Simulation summary

strontium vanadium niobium oxide Sr<sub>2</sub>VNbO<sub>6</sub> [C2/m], spins ferromagnetic; vdW-DF (remark: doubtful); spin polarization near the Fermi level 82.59 %; maximum atom-resolved spin moment 1.630 Bohr magnetons
ordered In<sub>0.875</sub>Al<sub>0.125</sub>Sb [Amm2], -2% uniaxial strain along [010]; r²SCAN; average volume per atom 34.1 Å3/atom